First-principles data

## CH3C(CH2)N on Al/Ni-terminated NiAl(110)
rev-vdW-DF2 results
intra-adsorbate C–N bond length: 1.34 Å